We ran HSE06//r²SCAN+rVV10 on the reaction H(surface) + HI(g) → I(surface) + H2(g) on 4H-SiC(0001):H (1 ML H on the top Si layer) after substitution of 1.0 H nm⁻² by I (periodic surface cell, 0.98 nm² in area) (remark: r2SCAN+rVV10 missed its lab check on metals; on the hexagonally stacked one of this polytype's two terraces) and found that its mean differential reaction energy over the range from zero to this coverage is -0.55 eV.
When the reaction HF(g) → HF(surface, split or whole) on GaN(10-10), with one NH2 on each top Ga and one H on each top N, after adsorbing 1.0 HF per nm² (0.99 nm² cell) is calculated with r²SCAN+rVV10 (remark: not checked against measurements), the mean differential reaction energy over the range from zero to this coverage is -1.42 eV.
When the reaction 1/2 Br2(g) → Br(surface) on Ge(100) slab with Br surface coverage of 6.3 atoms per square nanometre, built from the bare p(2×2) surface with buckled dimers (periodic surface cell, 1.28 nm² in area) is calculated with RPBE//r²SCAN+rVV10 (remark: r2SCAN+rVV10 missed its lab check on metals), the ΔEr averaged over the coverage interval starting at 4.7 nm⁻² and ending at this coverage is -1.25 eV.